Task: estimate the PBE0-D3(BJ) on r²SCAN+rVV10 geometries result for one HF molecule in OSG (SiCOH) with a Si-CH2-Si to Si-O-Si ratio of 1:3 (Si32C16O48H32 cell) (deepest energy well in a single cell, centered 2.38 Å from the closest atom of the undisturbed matrix, with a closest contact of 1.61 Å between H and O) (remark: not checked against measurements; the glass is a bond-switching model).
Answer: solution energy (from the free gas, negative if bound) -0.46 eV

Q: What does PBEsol ΔSCF on r²SCAN+rVV10 geometries give for a surface Si atom (bonded to 4 N; 3.6 Å below the adsorbate-free surface's top heavy atom) beside reacted MeSO3H (split into CH3O3S (on Si) and H (on N)) on amorphous Si3N4 slab terminated by NH2 (4.3 nm⁻²) and NH (4.3 nm⁻²) (coverage 0.86 × 10¹⁴ cm⁻²) (remark: its lab check passed, but had no case like this; one small patch, and a learned potential made the glass; the surface is metastable, as it has a lower form; other products may be lower)?
A: The core-level Si 2p3/2 binding energy (from the vacuum level of the adsorbate-free surface, calibrated to one measured line) is 105.27 eV and the core-level Si 2p3/2 binding-energy shift (relative to the substrate's own line) is 0.16 eV.

Task: estimate the HSE06 ΔSCF result for a Si atom (bonded to 4 N at 1.72 to 1.79 Å; 1.3 Å into the amorphous Si3N4 from the interface) in a stack of Si3N4/Si(111) (remark: atoms' shifts narrowly missed their lab check; one small model of the interface; the frozen core made Si's shifts 12% too large in test molecules; includes this model's interface dipole).
Answer: core-level Si 2p binding-energy shift (relative to the mean line inside the Si) 2.59 eV

Task: estimate the r²SCAN+rVV10 result for a 5-layer stack of InSe in AbbA BccB AbbA BccB AbbA stacking (sites lettered from the bottom, anions in capitals).
Answer: lattice constant (fixed at the lone layer's) 4.005 Å

Q: What does r²SCAN+rVV10//rev-vdW-DF2 give for palladium(IV) fluoride (Fdd2, No. 43) (remark: not checked against measurements; counts from a falsely ferromagnetic state of an element)?
A: The energy of formation is -1.39 eV per atom.

Task: estimate the HSE06 on r²SCAN geometries result for an O atom (bonded to 1 In and 3 Zn; 2.94 Å from the defect) at an O vacancy holding two H (charge 0; as two H on metals; the missing O was bonded to 2 In, 1 Ga and 1 Zn; nearest metals Zn at 2.0 Å, Ga at 2.4 Å, In at 2.5 Å, In at 2.5 Å and Ga at 3.3 Å) in reduced-density amorphous InGaZnO4 (ρ = 4.75 g cm⁻³) (remark: such values missed their lab check; a learned potential made the glass).
Answer: quadrupole coupling C_Q of ¹⁷O -2.04 MHz

Q: What does HSE06 ΔSCF on r²SCAN+rVV10 geometries give for a Hf atom (in C6H18HfN3; bonded to 3 N, and to 2 O of the surface) of the adsorbed product of the step O-H* + Hf(NMe2)4 → O-Hf(NMe2)3* + HNMe2 on hydroxylated m-ZrO2(-111) slab with 4.5 bridge-bonded OH per nm² of surface (coverage 0.75 × 10¹⁴ cm⁻²) (remark: not checked against measurements; the product may have lower forms; less sure for a transition metal in a compound)?
A: The core-level Hf 4f7/2 binding-energy shift (relative to Hf bonded to 4 N in gaseous Hf(NMe2)4) is -0.11 eV.

Q: What does HSE06 + Boltzmann transport with a constant relaxation time give for In2Ba (Imma, No. 74) (relaxed using the r2SCAN functional, a the shortest axis and c the longest) (remark: the same calculation in r2SCAN missed its lab check on Hall coefficients for a constant mean free path)?
A: The ordinary weak-field Hall coefficient at 295 K (negative if electron-like) (field along a) is 1.90 ×10⁻¹⁰ m³/C, the ordinary weak-field Hall coefficient at 295 K (negative if electron-like) (field along b) is 34.4 ×10⁻¹⁰ m³/C, the ordinary weak-field Hall coefficient at 295 K (negative if electron-like) (field along c) is 5.70 ×10⁻¹⁰ m³/C and the ordinary weak-field Hall coefficient at 295 K (negative if electron-like) (averaged over directions) is 14.0 ×10⁻¹⁰ m³/C.

Task: estimate the RPBE result for Ge on Ni's site next to a vacancy of Ni in MnP-type NiSi (Pnma) (in the lowest form on its migration path) (remark: a rival form or path lies close; not checked against measurements).
Answer: lowest principal value of the elastic dipole (positive if it expands the crystal) 1.6 eV, middle principal value of the elastic dipole (positive if it expands the crystal) 2.5 eV and highest principal value of the elastic dipole (positive if it expands the crystal) 6.6 eV

Q: What does r²SCAN+rVV10 give for the etch step (*Si)3SiH + I(g) → (*Si)3Si• + HI(g) (I• taking H) on H-covered Si(111) with one adatom bound to each topmost Si (simulation cell of 1.15 nm²) (remark: the saddle may be that of another motion)?
A: The zero-point correction to the activation barrier (from the adsorbed state) is -0.01 eV.

Task: estimate the HSE06-D3(BJ)//r²SCAN+rVV10 result for the reaction ZnCl2(THF)* + 2 H* (on O) → Zn vacancy holding 2 H + ZnCl2(THF)(g) at a top Zn atom (originally bonded to 3 O) on ZnO(10-10) (wurtzite, P6_3mc, bare surface) (surface area of 1.34 nm² per cell) (remark: not checked against measurements; a state may be metastable).
Answer: desorption energy of the etch product 3.24 eV

Task: estimate the rev-vdW-DF2 result for c-[CCCH2CH2CCCH2CH]* → CCH2CH2CCCH2CHC* on Ir(111).
Answer: C-C distance in the transition state (breaking bond) 1.93 Å, magnitude of the transition state's imaginary frequency (rigid slab) 586 cm-1, net Bader charge on the adsorbate in the transition state -0.68 e and zero-point correction to the forward barrier -0.07 eV

Q: What does harmonic transition-state theory on r²SCAN+rVV10//rev-vdW-DF2 give for CH3C(C)CHCC(a) → CH3C(C)CHC(a) + C(a) on Ru(0001) precovered with 11.8 × 10¹⁴ O atoms/cm² (in-plane cell area 1.02 nm²) (remark: the same calculation in rev-vdW-DF2 missed its lab check on clean surfaces' barriers)?
A: The log10 of the forward rate constant in s⁻¹ (200 °C) is -7.0, the log10 of the forward rate constant in s⁻¹ (300 °C) is -3.5, the log10 of the forward rate constant in s⁻¹ (400 °C) is -1.1 and the log10 of the backward rate constant in s⁻¹ (300 °C, per site at unit coverages) is 4.7.

Task: estimate the LAK on r²SCAN geometries result for an O atom (bonded to 1 Ga and 2 Zn at 1.78 to 1.96 Å) in amorphous multicomponent oxide with In, Ga and Zn cations in a mole ratio of 1:3:2 (undefected host, quenched structure no. 3) (remark: such values missed their lab check; a learned potential made the glass).
Answer: quadrupole coupling C_Q of ¹⁷O 5.13 MHz

Task: estimate the HSE06 on r²SCAN geometries result for an O atom (bonded to 1 In, 1 Ga and 1 Zn; 3.45 Å from the defect) at an O vacancy (charge +2; the missing O was bonded to 1 In and 3 Zn; nearest metals Zn at 2.0 Å, Zn at 2.3 Å, In at 2.4 Å, Zn at 2.6 Å and Zn at 3.3 Å) in amorphous In-Ga-Zn oxide (In:Ga:Zn = 1:1:4) (remark: such values missed their lab check; a learned potential made the glass).
Answer: quadrupole coupling C_Q of ¹⁷O 5.03 MHz

Q: What does B2GP-PLYP-D3(BJ)//ωB97X-D3(BJ) give for the gas-phase dissociative electron attachment e⁻ + Ag(allyl) → Ag + allyl⁻ (remark: not checked against measurements)?
A: The thermochemical threshold energy at 0 K is 0.83 eV.